r2SCAN+U+rVV10 shifted to the HSE06 gap gives Rb2TlCrBr6 (P21/c) a refractive index in the long-wavelength limit of 2.01, a high-frequency dielectric constant of 4.03, a RI at 589 nm of 2.21, a long-wavelength birefringence of 0.036, a 589 nm birefringence of 0.070 and a threshold energy for direct absorption of 1 per micrometer of 2.59 eV.
r2SCAN+rVV10 shifted to the HSE06 gap predicts that NiN2S2 (No. 12) has a refractive index in the long-wavelength limit of 3.19, a high-frequency dielectric constant of 10.2, a RI at 589 nm of 3.16, a long-wavelength birefringence of 1.134, a 589 nm birefringence of 0.644 and a threshold energy for direct absorption of 1 per micrometer of 1.56 eV.
r2SCAN+rVV10 shifted to the HSE06 gap predicts that C9H10CuN6O (P-1) has a refractive index in the long-wavelength limit of 1.90, a high-frequency dielectric constant of 3.60, a RI at 589 nm of 1.99, a long-wavelength birefringence of 0.637, a 589 nm birefringence of 0.764 and an Abbe coefficient of 11.
r2SCAN+U+rVV10 shifted to the HSE06 gap gives BiCrO4 (No. 14) a refractive index in the long-wavelength limit of 2.38, a high-frequency dielectric constant of 5.65, a RI at 589 nm of 2.63, a long-wavelength birefringence of 0.215, a 589 nm birefringence of 0.314 and a threshold energy for direct absorption of 1 per micrometer of 2.22 eV.
r2SCAN shifted to the HSE06 gap gives RbNaO (No. 129) a refractive index in the long-wavelength limit of 1.73, a high-frequency dielectric constant of 3.00, a RI at 589 nm of 1.77, a long-wavelength birefringence of 0.024, a 589 nm birefringence of 0.025 and an Abbe coefficient of 23.
r2SCAN+rVV10 shifted to the HSE06 gap gives Cs2LiRuI6 (No. 164) a refractive index in the long-wavelength limit of 2.13, a high-frequency dielectric constant of 4.54, a RI at 589 nm of 2.29, a long-wavelength birefringence of 0.040, a 589 nm birefringence of 0.184 and a threshold energy for direct absorption of 1 per micrometer of 1.89 eV.
r2SCAN+rVV10 shifted to the HSE06 gap predicts that Cs2Li2PaTe4 (No. 12) has a refractive index in the long-wavelength limit of 2.24, a high-frequency dielectric constant of 5.00, a RI at 589 nm of 2.37, a long-wavelength birefringence of 0.094, a 589 nm birefringence of 0.126 and a threshold energy for direct absorption of 1 per micrometer of 3.27 eV.
r2SCAN shifted to the HSE06 gap gives Li2GeAs2 (No. 14) a refractive index in the long-wavelength limit of 3.15, a high-frequency dielectric constant of 9.94, a RI at 589 nm of 4.08, a long-wavelength birefringence of 0.495, a 589 nm birefringence of 0.960 and a threshold energy for direct absorption of 1 per micrometer of 1.68 eV.
r2SCAN+rVV10 shifted to the HSE06 gap predicts that LaCeO2I2 (No. 99) has a refractive index in the long-wavelength limit of 1.96, a high-frequency dielectric constant of 3.86, a RI at 589 nm of 2.00, a long-wavelength birefringence of 0.074, a 589 nm birefringence of 0.079 and an Abbe coefficient of 44.
r2SCAN shifted to the HSE06 gap gives Li3Sr2TaN4 (Pnnm) a refractive index in the long-wavelength limit of 2.25, a high-frequency dielectric constant of 5.05, a RI at 589 nm of 2.35, a long-wavelength birefringence of 0.063, a 589 nm birefringence of 0.088 and an Abbe coefficient of 16.
r2SCAN shifted to the HSE06 gap predicts that TlCdAlF6 (No. 74) has a refractive index in the long-wavelength limit of 1.59, a high-frequency dielectric constant of 2.53, a RI at 589 nm of 1.61, a long-wavelength birefringence of 0.008, a 589 nm birefringence of 0.009 and an Abbe coefficient of 47.
r2SCAN shifted to the HSE06 gap predicts that Cs2CuF4 (No. 139) has a refractive index in the long-wavelength limit of 1.42, a high-frequency dielectric constant of 2.02, a RI at 589 nm of 1.43, a long-wavelength birefringence of 0.020, a 589 nm birefringence of 0.022 and an Abbe coefficient of 83.
r2SCAN+rVV10 shifted to the HSE06 gap predicts that Ba2GeS4 (No. 40) has a refractive index in the long-wavelength limit of 2.16, a high-frequency dielectric constant of 4.68, a RI at 589 nm of 2.25, a long-wavelength birefringence of 0.055, a 589 nm birefringence of 0.062 and an Abbe coefficient of 19.
r2SCAN+rVV10 shifted to the HSE06 gap predicts that Cs2CeSc2Se6 (No. 12) has a refractive index in the long-wavelength limit of 2.38, a high-frequency dielectric constant of 5.66, a RI at 589 nm of 2.69, a long-wavelength birefringence of 0.245, a 589 nm birefringence of 0.491 and a threshold energy for direct absorption of 1 per micrometer of 2.33 eV.
r2SCAN+rVV10 shifted to the HSE06 gap predicts that C8H4F3NO3 (No. 62) has a refractive index in the long-wavelength limit of 1.76, a high-frequency dielectric constant of 3.11, a RI at 589 nm of 1.83, a long-wavelength birefringence of 0.446, a 589 nm birefringence of 0.527 and an Abbe coefficient of 14.
r2SCAN+rVV10 shifted to the HSE06 gap predicts that SrS2 (No. 15) has a refractive index in the long-wavelength limit of 2.23, a high-frequency dielectric constant of 4.97, a RI at 589 nm of 2.35, a long-wavelength birefringence of 0.510, a 589 nm birefringence of 0.638 and a threshold energy for direct absorption of 1 per micrometer of 3.02 eV.